First-principles data

## CoPd2Al3 [P4/mmm], (110) surface, 8.2 Å film
HSE06 results
density of states within about 0.2 eV of the Fermi energy: 0.255 states/eV per atom
spin polarization ratio near the Fermi energy: 1.08 %
maximum local spin moment: 1.706 Bohr magnetons

## Pt₄In, (100)-oriented film, thickness ≈ 9 Å, indexed as {310} in the underlying cubic cell, Pd substituted for the outermost Pt
r²SCAN results
density of states within about 0.2 eV of the Fermi energy: 0.752 states/eV per atom